Computed values

Q: What does r2SCAN shifted to the HSE06 gap give for Fr2RaAm2O7 [I4/mmm]?
A: The zero-frequency electronic refractive index is 2.15, the electronic contribution to the dielectric constant is 4.61, the index of refraction n for 589 nm light is 2.25, the optical birefringence (λ → ∞) is 0.063, the birefringence Δn at 589 nm is 0.047 and the direct absorption edge (α = 1 μm⁻¹) is 2.77 eV.

Task: estimate the r2SCAN+rVV10 shifted to the HSE06 gap result for BaAl2Se2S2 [Cccm, #66].
Answer: zero-frequency electronic refractive index 2.13, electronic contribution to the dielectric constant 4.53, index of refraction n for 589 nm light 2.20, optical birefringence (λ → ∞) 0.079, birefringence Δn at 589 nm 0.090 and V-number 23

Q: What does r2SCAN+rVV10 shifted to the HSE06 gap give for KPb2SbCl8 [P2/m, #10]?
A: The zero-frequency electronic refractive index is 2.02, the electronic contribution to the dielectric constant is 4.06, the index of refraction n for 589 nm light is 2.12, the optical birefringence (λ → ∞) is 0.049, the birefringence Δn at 589 nm is 0.057 and the V-number is 13.

Task: estimate the r2SCAN+rVV10 shifted to the HSE06 gap result for K2SmBiSe4 [P2/m, #10].
Answer: zero-frequency electronic refractive index 2.61, electronic contribution to the dielectric constant 6.80, index of refraction n for 589 nm light 2.89, optical birefringence (λ → ∞) 0.235, birefringence Δn at 589 nm 0.373 and direct absorption edge (α = 1 μm⁻¹) 2.73 eV